Computed values

r2SCAN meta-GGA gives a neutral germanium vacancy (VGe) in hexagonal ScPdGe in P6̄2m (Wyckoff position 1a at (0, 0, 0), Ge-rich limit) a formation energy E_f of 1.60 eV.
r2SCAN meta-GGA gives a neutral barium vacancy (VBa) in cubic Ba₆Mg₂₃ in Fm3̄m (Ba-rich regime) a formation energy E_f of 2.00 eV.
r2SCAN meta-GGA gives a neutral oxygen vacancy (VO) in trigonal Ca₁₀(O₂)(PO₄)₆ in P3̄ (Wyckoff 2c, x = 0, y = 0, z = 0.11, oxygen-rich) a formation energy E_f of 1.21 eV.
r2SCAN meta-GGA predicts that a neutral boron vacancy (VB) in tetragonal W₂B in I4/mcm (B-rich regime) has a formation energy E_f of 2.01 eV.
r2SCAN meta-GGA gives a neutral cobalt vacancy (VCo) in cubic Co₂₁Sn₂B₆ in Fm3̄m (at (0.39, 0.39, 0.39), Wyckoff 32f, μ_Co at the Co-rich limit) a formation energy E_f of 0.99 eV.
r2SCAN meta-GGA predicts that a neutral Ge vacancy in Mo5Ge3 in I4/mcm (site 4a at 0 0 0.25, Ge-rich) has a formation energy E_f of 0.95 eV.
r2SCAN meta-GGA gives a neutral platinum vacancy (VPt) in cubic PtCu₃ in Pm3̄m (Pt-rich regime) a formation energy E_f of 1.98 eV.
r2SCAN meta-GGA gives a neutral phosphorus vacancy (VP) in orthorhombic ZrP₂ in Pnma (Wyckoff 4c, x = 0.11, y = 0.25, z = 0.46, phosphorus-rich) a formation energy E_f of 1.09 eV.
r2SCAN meta-GGA predicts that a neutral Cr vacancy in CrCoRh6 in P4/mmm (Cr-rich) has a formation energy E_f of 2.69 eV.
r2SCAN meta-GGA gives a neutral Ge vacancy in LaMn2Ge2 in I4/mmm (Ge-rich) a formation energy E_f of 2.24 eV.
r2SCAN meta-GGA gives a neutral Ag vacancy in AgCrS2 in R3m (Ag-rich) a formation energy E_f of 0.70 eV.
r2SCAN meta-GGA gives a neutral zinc vacancy (VZn) in hexagonal EuZn₅ in P6/mmm (Wyckoff position 2c at (1/3, 2/3, 0), Zn-rich limit) a formation energy E_f of 0.88 eV.
r2SCAN meta-GGA predicts that a neutral silicon vacancy (VSi) in orthorhombic Sc₃RuSi₃ in Pnma (Wyckoff 4c, x = 0.34, y = 0.25, z = 0.75, silicon-rich) has a formation energy E_f of 3.00 eV.
r2SCAN meta-GGA predicts that a neutral magnesium vacancy (VMg) in β-NaFeO2-type MgSnN₂ (Mg-rich regime) has a formation energy E_f of 7.19 eV.
r2SCAN meta-GGA predicts that a neutral niobium vacancy (VNb) in α-Nb₂C in Pnma (Wyckoff 4c, x = 0.2, y = 0.25, z = 0.73, niobium-rich) has a formation energy E_f of 4.98 eV.
r2SCAN meta-GGA predicts that a neutral Ta vacancy in Ta3Al2C in P4132 (Ta-rich) has a formation energy E_f of 3.80 eV.
r2SCAN meta-GGA predicts that a neutral silver vacancy (VAg) in Ag₂MgInF₇ weberite (Wyckoff 4c, x = 0.25, y = 0.25, z = 0.25, silver-rich) has a formation energy E_f of 0.90 eV.
r2SCAN meta-GGA predicts that a neutral fluorine vacancy (VF) in rhombohedral RbBe₂(BO₃)F₂ in R3̄c (F-rich regime) has a formation energy E_f of 7.01 eV.
r2SCAN meta-GGA gives a neutral oxygen vacancy (VO) in monoclinic Ca₂RuIrO₆ in C2/m (Wyckoff 4i, x = 0.37, y = 0, z = 0.45, oxygen-rich growth) a formation energy E_f of 3.42 eV.
r2SCAN meta-GGA gives a neutral O vacancy in Mg7Al22O40 in Cm (site 2a at 0.49 0 0.43, O-rich) a formation energy E_f of 6.54 eV.
r2SCAN meta-GGA gives a neutral zinc vacancy (VZn) in cubic ordered Mg₀.₁₂₅Zn₀.₈₇₅Se in F4̄3m (4b position, fractional coordinates (0.5, 0.5, 0.5), zinc-rich conditions) a formation energy E_f of 3.86 eV.
r2SCAN meta-GGA predicts that a neutral zirconium vacancy (VZr) in rhombohedral Zr₃Ta₂C₅ in R3̄m (Wyckoff position 3a at (0, 0, 0), Zr-rich limit) has a formation energy E_f of 6.11 eV.
r2SCAN meta-GGA gives a neutral oxygen vacancy (VO) in beta-K2SO4-type Ba₂SiO₄ (Wyckoff 4c, x = 0.49, y = 0.25, z = 0.58, oxygen-rich) a formation energy E_f of 6.07 eV.
r2SCAN+rVV10 predicts that a neutral carbon vacancy (VC) in triclinic C₁₀H₁₂Cl₂CuN₄O₂ in P1̄ (Wyckoff 2i, x = 0.08, y = 0.16, z = 0.7, carbon-rich growth) has a formation energy E_f of -0.40 eV.
r2SCAN meta-GGA gives a neutral silicon vacancy (VSi) in tetragonal Y₄SiSe₃ in I4/mmm (Si-rich regime) a formation energy E_f of 2.86 eV.
r2SCAN meta-GGA predicts that a neutral O vacancy in scheelite-type BaMoO4 in I41/a (O-rich) has a formation energy E_f of 5.26 eV.
r2SCAN meta-GGA predicts that a neutral Rh vacancy in RhSn4 in P3121 (Rh-rich) has a formation energy E_f of 2.63 eV.
r2SCAN meta-GGA gives a neutral yttrium vacancy (VY) in tetragonal Y₂CoIn₈ in P4/mmm (Y-rich regime) a formation energy E_f of 2.24 eV.
r2SCAN meta-GGA predicts that a neutral yttrium vacancy (VY) in CrB-type YSi (Y-rich regime) has a formation energy E_f of 3.43 eV.
r2SCAN meta-GGA predicts that a neutral calcium vacancy (VCa) in tetragonal CaGeN₂ in I4̄2d (Ca-rich regime) has a formation energy E_f of 5.42 eV.
r2SCAN meta-GGA gives a neutral Al vacancy in Cu2Au6Al in Fmmm (Al-rich) a formation energy E_f of 1.39 eV.
r2SCAN meta-GGA gives a neutral oxygen vacancy (VO) in monoclinic CaZrSi₂O₇ in C2 (2b position, fractional coordinates (0, 0.23, 0.5), oxygen-rich conditions) a formation energy E_f of 6.01 eV.